Calculated properties

## Co3 Cu1 (Pm-3m, No. 221), (111) surface, 6.1 Å thick layer
PW91 results
remark: doubtful: it includes the strain energy of another functional's geometry
specific surface energy: 1.81 J/m^2

## ordered In0.5Sc0.5N (P3m1, No. 156), (11-20) surface, 7.1 Å thick layer
PET-OMAD-S (machine-learned potential) results
specific surface energy: 1.51 J/m^2

## gallium(II) chloride (Pnna, No. 52), (001) surface, 4.7 Å thick layer
PET-MAD-S 1.6 (machine-learned potential) results
specific surface energy: 0.06 J/m^2

## InGa3As3Sb (Cm), (010) surface, 10.4 Å film
MACE-MPA-0 (machine-learned potential) results
specific surface energy: 0.46 J/m^2

## FeSe (P63mc), (10-10) surface, 10.1 Å film
GGA-PBE results
remark: not the ground state
specific surface energy: -0.42 J/m^2

## Hf1 N3 Ti1 Zr1 (Imm2, No. 44), (010) surface, 8.9 Å thick layer
PET-OMat-S (machine-learned potential) results
specific surface energy: 1.12 J/m^2

## Cd1 Hf4 Pt1 (C2/m, No. 12), (100) surface, 22.6 Å thick layer
PET-OMat-S (machine-learned potential) results
specific surface energy: 2.09 J/m^2

## H6 Mg1 Sr2 (P-3m1, No. 164), (10-10) surface, 9.4 Å thick layer
GGA-PBE results
remark: doubtful: it includes the strain energy of another functional's geometry
specific surface energy: 0.65 J/m^2

## HfTiN2 (P-6m2), (11-20) surface, 9.0 Å film
LDA results
specific surface energy: 3.17 J/m^2

## Ti2SiGe (Pmn21), (100) surface, 5.5 Å film
r²SCAN results
specific surface energy: 1.74 J/m^2

## niobium arsenide (I4_1md, No. 109), (110) surface, 4.9 Å thick layer
optB88-vdW results
remark: doubtful: it includes the strain energy of another functional's geometry
specific surface energy: 1.55 J/m^2

## fluorite-type nickel disilicide, (111) surface, 9.4 Å thick layer
WC results
remark: doubtful: it includes the strain energy of another functional's geometry
specific surface energy: 1.18 J/m^2